r2SCAN run on MoMgCa2O6 (No. 12) finished: mean atomic volume = 11.6 Å³ per atom
r2SCAN run on TiCr2S4 (No. 12) finished: number of electrons in occupied 3d states per Cr atom = 4.7, normalized first moment of the occupied Cr 3d projected density of states about E_F = -3.10 eV, number of electrons in occupied 3d states per Ti atom = 2.8, normalized first moment of the occupied Ti 3d projected density of states about E_F = -2.52 eV, number of electrons in occupied 3p states per S atom = 4.7, normalized first moment of the occupied S 3p projected density of states about E_F = -4.37 eV
r2SCAN+U run on W9LaO28 (No. 183) finished: La 5d projected DOS at the Fermi level (states/eV per La atom) = 0.030, La 4f projected DOS at the Fermi level (states/eV per La atom) = 0.21, W 5d projected DOS at the Fermi level (states/eV per W atom) = 0.30, O 2p projected DOS at the Fermi level (states/eV per O atom) = 0.059
r2SCAN run on B19 CuNiTi2 (No. 25) finished: number of electrons in occupied 3d states per Ti atom = 3.0, normalized first moment of the occupied Ti 3d projected density of states about E_F = -1.92 eV, number of electrons in occupied 3d states per Ni atom = 8.8, normalized first moment of the occupied Ni 3d projected density of states about E_F = -2.45 eV, number of electrons in occupied 3d states per Cu atom = 9.6, normalized first moment of the occupied Cu 3d projected density of states about E_F = -3.78 eV
r2SCAN run on BaAu3In2 (Cmcm) finished: unsigned quadrupole coupling constant (QCC) of In = 145 MHz, frequency of the uppermost In NQR line = 23.8 MHz
HSE06 run on BaMnS2O8 (No. 12) finished: theoretical bandgap = 5.91 eV
r2SCAN+rVV10 run on Bi4Zn2Sr3 (No. 12) finished: ΔH_f = -0.64 eV per atom
HSE06 run on Tl4CePu3S8 (R-3m) finished: theoretical bandgap = 2.36 eV
r2SCAN run on PdPaPN (No. 129) finished: density of states at the Fermi level = 0.96 per eV per atom
HSE06 run on CmFeAsO (No. 129) finished: theoretical smallest direct band-gap energy E_g,dir = 1.09 eV, theoretical SOC-corrected band gap = 1.05 eV
r2SCAN run on Ir3NiCa2 (No. 166) finished: ħω_p = 3.90 eV, root mean square (RMS) electron velocity on the Fermi surface = 4.26 ×10⁵ m/s, figure of merit ρ_0λ = 15.6 ×10⁻¹⁶ Ω m², smallest intraband plasma frequency = 2.86 eV, ħω_p (max) = 4.33 eV, resistivity–mean free path product along the best axis = 13.0 ×10⁻¹⁶ Ω m²
r2SCAN run on cubic OsBaO3 finished: density of states at the Fermi level = 0.20 per eV per atom
r2SCAN run on TiPd (P4/mmm) finished: logarithmic volume derivative of the magnetic moment = 1.05, incompressibility K = 164 GPa
r2SCAN run on AlInCo2Fe2Ti2 (No. 115) finished: CIE L* = 75, a* value = -1, CIELAB b* (+ yellow, − blue) = -5, CIELAB chroma C* = 5
r2SCAN+rVV10 run on UOCl4 (No. 87) finished: electron DOS effective mass = 33 m₀, conduction-band effective DOS at 300 K = 4.8e+21 cm^-3, energy offset of the second conduction band from the first = 0.22 eV, effective mass of a hole (m*_h) = 2.9 m₀, m_h* (DOS) = 4.5 m₀, effective valence band density of states (300 K) = 2.4e+20 cm^-3
r2SCAN+rVV10 run on C8H16 (P21/c) finished: average Bader charge of C = 0.02 e, average Bader charge of H = -0.01 e